With PBE0-D3(BJ)/SMD//B3LYP-D4 with no outer waters, we obtain for the aqueous conversion of [WO(C6H4O2)(C6H5O2)2] (distorted octahedral, singlet, ligand bound by 4 phenolic O and 1 phenolic OH, protonated at coordinated phenolic O and phenolic O) to [WO(C6H4O2)(C6H5O2)2(H2O)] (octahedral, singlet, ligand bound by 4 phenolic O, protonated at phenolic O ×2) (balanced by liquid water; ligand, in any protonation state: catecholate) (remark: not checked against measurements) a ΔG° at 25 °C of 15.8 kJ mol⁻¹.
With PBE0-D3(BJ)/SMD//B3LYP-D4 with no outer waters, we obtain for the aqueous conversion of [VF(OH)2(H2O)3] (octahedral, triplet) to [VF(OH)2(H2O)2] (trigonal bipyramidal, triplet) (balanced by liquid water) (remark: not checked against measurements) a ΔG° at 25 °C of -12.0 kJ mol⁻¹.